Simulation summary

| Compound | Symmetry | Theory | Formation energy [eV/atom] |
|---|---|---|---|
| Sn3Ge3N8 | P-6 | DFT-r2SCAN | 0.07 |